Simulation summary

Formula	Space group	Functional	Remark	Highest-frequency Γ mode without LO–TO splitting [cm^-1]
rhombohedral strontium silver platinum oxide (Sr3AgPtO6)	R-3c, rhombohedral	r2SCAN	without LO-TO splitting	594
rhombohedral Bi2S3O12	R-3c, rhombohedral	r2SCAN	has imaginary modes; without LO-TO splitting	1221
tetragonal barium magnesium silicide (BaMg4Si3)	P4/mmm, tetragonal	r2SCAN	without LO-TO splitting	390
LaY3N4	P2/c	r2SCAN	has imaginary modes; without LO-TO splitting	553